First-principles data

a shorted capacitor of wurtzite ZnO (0001) between Hf(0001) electrodes, 8 cation planes thick, hcp Hf strained to fit the film, single domain
functional: PBEsol on r²SCAN+rVV10 geometries
remark: not checked against measurements; an interface reacted; sensitive to the k-mesh; a band edge is near the Fermi level in r2SCAN+rVV10, so carriers may spill into the film
out-of-plane electric field E_z inside the film (negative if antiparallel to P): 1.2 MV/cm

short-circuited capacitor of tetragonal P4mm BaTiO3 (001) between a SrO-terminated SrRuO3(001) bottom electrode and a SrO-terminated SrMoO3(001) top electrode, 17 cation planes thick, ending in TiO2, cubic perovskite SrRuO3 and cubic perovskite SrMoO3 strained to fit the film, abrupt single-domain model, polarized away from the top interface
functional: r²SCAN+rVV10
remark: not checked against measurements; sensitive to the k-mesh; sensitive to spin; a band edge is near the Fermi level in r2SCAN+rVV10, so carriers may spill into the film
out-of-plane electric field E_z inside the film (negative if antiparallel to P): -0.6 MV/cm

short-circuited Pt(001)/BaTiO3(001)/Pt(001) capacitor with a tetragonal P4mm film, 17 cation planes (BaO termination), fcc Pt in-plane strained to match the film, abrupt single-domain, top-side terminal cations entirely replaced by Sr, P down with the top interface on its tail side
functional: RPBE on r²SCAN+rVV10 geometries
remark: not checked against measurements
out-of-plane electric field E_z inside the film (negative if antiparallel to P): 0.7 MV/cm

wurtzite Al0.86B0.14N(0001) film sandwiched between Si-terminated CoSi2(111) electrodes under short-circuit conditions, 8-cation-plane film, zigzag-chain ordered alloy, fluorite CoSi2 electrodes strained in-plane to match the film, sharp interfaces, single domain
functional: RPBE on r²SCAN+rVV10 geometries
remark: not checked against measurements; the electrode is strained by up to 7.1%; an electrode reconstructed
out-of-plane electric field E_z inside the film (negative if antiparallel to P): 1.6 MV/cm

a shorted capacitor of polar (Pca21) Hf0.5Zr0.5O2 (001) between W(110) electrodes, 8 cation planes thick, ordered alloy, bcc W strained to fit the film, abrupt single-domain model, polarization counted from cubic fluorite, with Zr in place of all the outermost cations at its top interface, polarized away from the top interface
functional: TASK on r²SCAN+rVV10 geometries
remark: not checked against measurements
out-of-plane electric field E_z inside the film (negative if antiparallel to P): 2.8 MV/cm

short-circuited Ru(0001)/Hf0.5Zr0.5O2(111)/Ru(0001) capacitor with a polar Pca2_1 film, 6 cation planes thick, ordered alloy, hcp Ru strained to fit the film, abrupt single-domain model, polarization counted from cubic fluorite, with In in place of all the outermost cations and 1/2 O removed for each outermost cation at its top interface, polarized away from the top interface
functional: RPBE on r²SCAN+rVV10 geometries
remark: not checked against measurements
out-of-plane electric field E_z inside the film (negative if antiparallel to P): -4.4 MV/cm

short-circuited Mo(110)/ZrO2(001)/Mo(110) capacitor with a polar Pca2_1 film, 8 cation planes thick, bcc Mo strained to fit the film, abrupt single-domain model, polarization counted from cubic fluorite, with 1/2 H added for each outermost cation at its top interface, polarized away from the top interface
functional: PBEsol on r²SCAN+rVV10 geometries
remark: not checked against measurements
out-of-plane electric field E_z inside the film (negative if antiparallel to P): -0.8 MV/cm

(0001)-oriented wurtzite Al0.67Sc0.33N between shorted (110)-oriented molybdenum electrodes, 8 cation planes thick, ordered alloy with zigzag chains of the rarer cation, bcc Mo strained to fit the film, abrupt single-domain model, with 1 N removed and 1 O added for each outermost cation at its top interface, polarized away from the top interface
functional: PBEsol on r²SCAN+rVV10 geometries
remark: not checked against measurements
out-of-plane electric field E_z inside the film (negative if antiparallel to P): 2.5 MV/cm